Simulation summary

At the PBEsol ΔSCF on r2SCAN+rVV10 geometries level, a surface Al atom (bonded to 4 O, and to C of the adsorbate; 1.4 Å below the adsorbate-free surface's top heavy atom) beside reacted C2H2 (turned into C2H3O (with OH from the slab, on Al)) on a-Al2O3 (7.2 OH/nm²) (coverage 0.90 per nm²) (remark: one small patch, and a learned potential made the glass; the surface is metastable, as it has a lower form; other products may be lower) shows an Al 2p3/2 CLS relative to the substrate component of -0.06 eV.

At the HSE06 ΔSCF on r2SCAN+rVV10 geometries level, a surface Al atom (bonded to 3 N, and to F of the adsorbate; 2.0 Å below the adsorbate-free surface's top heavy atom) beside reacted F2 (split into HF (with H from the slab, with no bond to the surface) and F (on Al)) on NH2-terminated AlN(0001) with NH3 replacing NH2 on one in four of the top Al atoms (coverage 1.00 per nm²) (remark: its lab check passed, but had no case like this; the slab has an unscreened polarization field; the slab's own field lowers the top's lines by roughly 0.55 eV against the substrate's; other products may be lower) shows an Al 2p3/2 CLS relative to the substrate component of 0.15 eV.

According to PBEsol ΔSCF on r2SCAN+rVV10 geometries, an Al atom (in C9H23Al2O2; bonded to 2 O and 2 C) of the adsorbed product of the step O-SiMe3* + [AlMe2(OiPr)]2 → O-Al2Me3(OiPr)2* + SiMe4 (earlier: SiMe3(NMe2) binds at O-H and loses NMe2 as HNMe2) on silanol-terminated SiO2 (α-cristobalite, (101) face) with 4.9 single ≡Si–OH sites per nm² (coverage 0.61 per nm²) (remark: not checked against measurements; the product may have lower forms) has a core-level Al 2p3/2 binding-energy shift (relative to Al bonded to 2 O and 2 C in gaseous [AlMe2(OiPr)]2) of 0.19 eV.

According to r2SCAN ΔSCF on r2SCAN+rVV10 geometries, a surface Al atom (bonded to 6 Ru and 3 Al, and to Zn of the adsorbate; 0.1 Å below the adsorbate-free surface's top heavy atom; one of 2 alike) beside intact adsorbed ZnEt2 on pristine RuAl(110) (coverage 1.00 per nm²) (remark: its lab check passed, but had no case like this; at best metastable, as a reacted form is lower) has an Al 2p3/2 CLS relative to the substrate component of -0.05 eV, an initial-state contribution to the substrate-referenced aluminum 2p3/2 binding-energy shift of 0.14 eV and an Al 2p3/2 core-level shift from the substrate line (final-state part only) of -0.19 eV.

According to r2SCAN ΔSCF on r2SCAN+rVV10 geometries, an Al atom (in CH4AlO; bonded to O and C, and to 2 O of the surface) of the adsorbed product of the step O-AlMe2* + H2O → O-AlMe(OH)* + CH4 (earlier: AlMe3 monomer binds at O-H and loses Me as CH4) on a-InGaZnO4 (6.9 OH/nm²) (coverage 0.86 per nm²) (remark: not checked against measurements; one small patch, and a learned potential made the glass; the surface is metastable, as it has a lower form; the product may have lower forms) has a binding-energy shift ΔEB of the Al 2p3/2 level relative to Al with 3 C neighbors in gaseous Me3Al of -1.43 eV, an initial-state part of the Al 2p3/2 shift (relative to Al bonded to 3 C in gaseous AlMe3) of -0.50 eV and a final-state (screening) part of the Al 2p3/2 shift (relative to Al bonded to 3 C in gaseous AlMe3) of -0.93 eV.

At the r2SCAN ΔSCF on r2SCAN+rVV10 geometries level, an Al atom (bonded to H and 2 C, and to N of the surface) of intact adsorbed AlHMe2 on β-Si3N4(0001) with 6.0 NH2 and 6.0 NH per nm² (coverage 0.67 per nm²) (remark: not checked against measurements) shows a core-level Al 2p3/2 binding-energy shift (relative to Al bonded to H and 2 C in gaseous AlHMe2) of -3.49 eV, an initial-state part of the Al 2p3/2 shift (relative to Al bonded to H and 2 C in gaseous AlHMe2) of -2.09 eV and a final-state (screening) part of the Al 2p3/2 shift (relative to Al bonded to H and 2 C in gaseous AlHMe2) of -1.40 eV.

At the PBEsol ΔSCF on r2SCAN+rVV10 geometries level, a surface Al atom (bonded to 6 Ni and 2 Al, and to Cl of the adsorbate; 0.2 Å above the adsorbate-free surface's top heavy atom; one of 2 alike) beside intact adsorbed GaCl3 on pristine NiAl(110) (coverage 1.08 per nm²) (remark: its lab check passed, but had no case like this; at best metastable, as a reacted form is lower) shows an Al 2p3/2 CLS relative to the substrate component of 0.49 eV.

At the PBEsol ΔSCF on r2SCAN+rVV10 geometries level, an Al atom (in CH3Al; bonded to C, and to 3 Si and 3 Co of the surface) of reacted AlHMe2 (split into CH3Al (on Co and Si), H (on Co and Si) and CH3 (on Si)) on uncovered (111) face of CoSi2 with a terminal silicon–cobalt–silicon trilayer (coverage 0.91 per nm²) (remark: not checked against measurements; other products may be lower) shows a core-level Al 2p3/2 binding-energy shift (relative to Al bonded to H and 2 C in gaseous AlHMe2, after adding the adsorbate-free surface's work function) of -1.87 eV.